{"compound": "vanadium tungsten tantalum carbide (VWTaC3)", "space_group": "No. 156", "system": "(11-20)-oriented surface, slab thickness = 6.1 Å", "method": "HISS+SOC", "remark": "doubtful: it includes the strain energy of another functional's geometry", "surface energy [J/m2]": 3.0}
{"compound": "YbPd3", "space_group": "Pm-3m", "method": "LDA (VWN)", "density of states within about 0.4 eV of the Fermi level [states/eV per atom]": 4.371}
{"compound": "Cd4FeOSe4(100)", "space_group": "No. 82", "system": "slab thickness = 13.6 Å", "method": "GGA-PBEsol", "surface energy [J/m2]": 0.6}
{"compound": "intermetallic CoNi3Cu2Al6", "space_group": "No. 38", "system": "neutral copper vacancy defect (Vac_Cu) (14-fold site), 24-atom cell, chemical potentials of the pure elements", "method": "HSE", "remark": "doubtful: it includes the strain energy of another functional's geometry", "formation energy [eV]": 0.4}
{"compound": "Al5As3Sb2", "space_group": "Cm", "method": "GGA-PBEsol", "remark": "without LO-TO splitting", "highest zone-center phonon [cm-1]": 352}
{"compound": "Ba2Ga7Sn", "space_group": "P-4m2", "system": "neutral Ga interstitial, 30-atom cell", "method": "HSE", "density of states within about 0.4 eV of the Fermi level [states/eV per atom]": 0.234}
{"compound": "Pb10S9Se", "space_group": "No. 12", "method": "B3PW91", "calculated widest gap near the Fermi level [eV]": 1.298, "calculated gap between filled and empty levels [eV]": 1.298}
{"compound": "intermetallic BaPt3Cu2", "space_group": "No. 191", "system": "neutral copper-on-platinum antisite (Cu_Pt), supercell of 36 atoms", "method": "GGA-PBEsol", "density of states within about 0.4 eV of the Fermi level [states/eV per atom]": 0.476}
{"compound": "SrAgCuSi2", "space_group": "I-4m2", "system": "Pb substituting for Si, 1 in 10", "method": "r2SCAN+rVV10+SOC", "remark": "doubtful: it includes the strain energy of another functional's geometry", "substitution energy [eV]": 0.4}
{"compound": "barium strontium copper antimonide (BaSrCuSb)", "space_group": "No. 216", "method": "HSE", "median energy of the optical transitions [eV]": 1.175}
{"compound": "scheelite-type O4VY", "space_group": "No. 88", "system": "neutral vanadium vacancy defect (Va_V), supercell of 24 atoms", "method": "OFR2", "net spin moment of the cell [μB]": 5, "largest spin moment on one atom [μB]": 0.887}
{"compound": "intermetallic CoNiCuAl2(11-20)", "space_group": "No. 156", "system": "slab thickness = 7.8 Å", "method": "vdW-DF2", "density of states within about 0.2 eV of the Fermi level [states/eV per atom]": 0.744}
{"compound": "Li2BaSiTe4", "space_group": "I-42m", "system": "(100) surface, 11.2 Å film", "method": "r²SCAN", "calculated band gap [eV]": 1.6}
{"compound": "intermetallic Pd2NiAu3Sn6(110)", "space_group": "No. 12", "system": "slab thickness = 4.0 Å", "method": "GGA-PBEsol", "surface energy [J/m2]": 0.9}
{"compound": "hafnium zirconium nitride (HfZr2N)", "space_group": "No. 166", "method": "GGA-PBEsol", "formation energy [eV/atom]": -1.0}
{"compound": "N4Pb3SiTi8", "space_group": "No. 166", "method": "GGA-PBEsol", "transverse speed of sound in a polycrystal [km/s]": 2.808, "elastic Debye temperature [K]": 385.0}
{"compound": "intermetallic NiCuAl2(110)", "space_group": "No. 225", "system": "slab thickness = 10.3 Å", "method": "LDA", "remark": "doubtful: it includes the strain energy of another functional's geometry", "surface energy [J/m2]": 1.6}
{"compound": "As6GaIn6P", "space_group": "No. 1", "system": "neutral gallium-on-arsenic antisite (Ga_As) (site 3 of 6), 42-atom cell, chemical potentials of the pure elements", "method": "r²SCAN", "remark": "doubtful", "formation energy [eV]": 2.1}
{"compound": "Sc6RuTe2", "space_group": "P31m", "system": "Hf substituting for Sc (11-fold site), 1 in 18", "method": "r2SCAN+SOC", "remark": "doubtful: it includes the strain energy of another functional's geometry", "substitution energy [eV]": 0.8}
{"compound": "Pb4Cd2S3Se3", "space_group": "C2/m", "system": "(010) surface, 12.4 Å film", "method": "r²SCAN", "mean distance to the nearest neighbour [Å]": 2.714, "distance between the film's outermost nuclei [Å]": 10.43, "shortest distance between two atoms [Å]": 2.539}
{"compound": "Ti5MoC6", "space_group": "C2/m", "method": "PET-OMat-S (machine-learned potential)", "shear modulus (Hill average) [GPa]": 179.1, "Young's modulus (Hill average) [GPa]": 438.6, "Poisson's ratio (Hill average)": 0.225, "longitudinal speed of sound in a polycrystal [km/s]": 9.537, "transverse speed of sound in a polycrystal [km/s]": 5.684, "elastic Debye temperature [K]": 864.6}
{"compound": "strontium germanide (SrGe)", "system": "slab model of the (001) surface, around 10 angstroms thick, outermost strontium swapped out for calcium", "method": "r²SCAN", "density of states within about 0.2 eV of the Fermi level [states/eV per atom]": 0.289}
{"compound": "strontium palladium fluoride (SrPdF5)", "space_group": "No. 15", "system": "iridium substituting for palladium (Ir_Pd), substituted fraction x = 1/4", "method": "r²SCAN", "remark": "doubtful: the cells may be in different spin or electronic states, so their differences needn't come from the stated change", "lattice constant a [Å]": 9.561, "lattice constant b [Å]": 6.603, "lattice constant c [Å]": 8.372, "mean distance from the doped site to its 6 nearest neighbours [Å]": 1.974, "change in volume per atom [%]": -0.337}
{"compound": "Cd4HgS4Se", "space_group": "No. 8", "method": "GGA-PBEsol", "bulk modulus [GPa]": 59}